{"compound": "amorphous In-Ga-O with In:Ga = 2:1", "system": "In atom (bonded to 6 O at 2.12 to 2.34 Å), defect-free, quenched sample 8", "method": "HSE06 on r2SCAN geometries", "remark": "such values missed their lab check, which had only other elements; a learned potential made the glass", "¹¹⁵In C_Q [MHz]": -229}
{"compound": "amorphous In-Ga-O with In:Ga = 3:1", "system": "In atom (bonded to 5 O; to 6 O without the defect; 2.50 Å from the defect) at an O vacancy (charge 0; the missing O was bonded to 2 In and 2 Ga; nearest metals Ga at 1.7 Å, In at 2.3 Å, Ga at 2.4 Å, In at 2.5 Å and Ga at 3.5 Å)", "method": "r2SCAN", "remark": "such values missed their lab check, which had only other elements; a learned potential made the glass; the structure isn't a minimum in HSE06; it may ionize in a larger cell", "¹¹⁵In C_Q [MHz]": -250, "EFG asymmetry parameter η": 0.61}
{"compound": "amorphous In-Ga-O with In:Ga = 1:2", "system": "In atom (bonded to 6 O at 2.08 to 2.45 Å), defect-free, quenched sample 5", "method": "r2SCAN", "remark": "such values missed their lab check, which had only other elements; a learned potential made the glass", "¹¹⁵In C_Q [MHz]": -261, "EFG asymmetry parameter η": 0.26}
{"compound": "amorphous In-Ga oxide (In:Ga = 1:1)", "system": "In atom (bonded to 6 O at 2.06 to 2.29 Å), defect-free, quenched sample 7", "method": "r2SCAN", "remark": "such values missed their lab check, which had only other elements; a learned potential made the glass", "¹¹⁵In C_Q [MHz]": 72, "EFG asymmetry parameter η": 0.58}
{"compound": "amorphous oxide with a metal composition of In:Ga:Zn = 3:2:1", "system": "In atom (bonded to 6 O at 2.13 to 2.52 Å), defect-free, quenched sample 5", "method": "HSE06 on r2SCAN geometries", "remark": "such values missed their lab check, which had only other elements; a learned potential made the glass", "¹¹⁵In C_Q [MHz]": -85}
{"compound": "amorphous oxide with a metal composition of In:Ga:Zn = 3:1:1", "system": "In atom (with a share of the trapped electrons; neighbours O at 2.12, 2.16, 2.31 and 2.39 Å; nearest metal Zn at 3.13 Å; 1.86 Å from the defect) at an O vacancy (charge 0; the missing O was bonded to 4 In; nearest metals In at 1.9 Å, In at 2.3 Å, In at 2.6 Å, In at 2.6 Å and In at 2.8 Å)", "method": "LAK on r2SCAN geometries", "remark": "such values missed their lab check, which had only other elements; a learned potential made the glass; it may ionize in a larger cell", "¹¹⁵In C_Q [MHz]": -179, "EFG asymmetry parameter η": 0.52}
{"compound": "amorphous oxide with a metal composition of In:Ga:Zn = 2:1:2", "system": "In atom (bonded to 4 O; 3.59 Å from the defect) at interstitial H (charge -1; as H on metal; nearest metals In at 1.8 Å, Zn at 1.9 Å, Ga at 2.7 Å, Zn at 2.8 Å and In at 3.6 Å)", "method": "LAK on r2SCAN geometries", "remark": "such values missed their lab check, which had only other elements; a learned potential made the glass; usually not the lowest form at this charge; includes a lasting rearrangement of the glass", "¹¹⁵In C_Q [MHz]": -296}
{"compound": "amorphous In-Ga-Zn oxide (In:Ga:Zn = 1:2:1)", "system": "In atom (bonded to 6 O; 3.96 Å from the defect) at interstitial H (charge +1; as a hydroxyl; nearest metals Ga at 2.5 Å, Zn at 2.5 Å, Zn at 2.6 Å, In at 2.8 Å and Ga at 3.0 Å)", "method": "HSE06 on r2SCAN geometries", "remark": "such values missed their lab check, which had only other elements; a learned potential made the glass", "¹¹⁵In C_Q [MHz]": 193}
{"compound": "amorphous In-Zn-O with In:Zn = 2:1", "system": "In atom (bonded to 6 O at 2.12 to 2.35 Å), defect-free, quenched sample 5", "method": "r2SCAN", "remark": "such values missed their lab check, which had only other elements; a learned potential made the glass", "¹¹⁵In C_Q [MHz]": 133, "EFG asymmetry parameter η": 0.86}
{"compound": "amorphous oxide with a metal composition of In:Ga:Zn = 10:1:1", "system": "In atom (bonded to 4 O; to 5 O without the defect; 2.52 Å from the defect) at an O vacancy holding one H (charge -1; as H on metal; the missing O was bonded to 4 In; nearest metals In at 2.0 Å, In at 2.5 Å, In at 2.5 Å, Ga at 2.7 Å and In at 3.2 Å)", "method": "r2SCAN", "remark": "such values missed their lab check, which had only other elements; a learned potential made the glass; it may ionize in a larger cell; metals trap two of the electrons, and in HSE06 such forms are almost never as stable as charge +1; includes a lasting rearrangement of the glass; the sign means little, as η is near 1", "¹¹⁵In C_Q [MHz]": 236, "EFG asymmetry parameter η": 0.93}
{"compound": "In2O3 in the amorphous phase", "system": "In atom (bonded to 6 O at 2.09 to 2.54 Å) (the higher in coupling of 2 such), defect-free, quenched sample 5", "method": "r2SCAN", "remark": "such values missed their lab check, which had only other elements; a learned potential made the glass", "¹¹⁵In C_Q [MHz]": 282, "EFG asymmetry parameter η": 0.60}
{"compound": "amorphous oxide with a metal composition of In:Ga:Zn = 5:1:3", "system": "In atom (bonded to 6 O at 2.09 to 2.37 Å), defect-free, quenched sample 5", "method": "HSE06 on r2SCAN geometries", "remark": "such values missed their lab check, which had only other elements; a learned potential made the glass", "¹¹⁵In C_Q [MHz]": -285}